1. PdIn₂ in #71: PBEsol formation energy from the elements -0.29 eV/atom
2. Ag₃Au₃Sn₂ in #6: PBEsol formation energy from the elements -0.10 eV/atom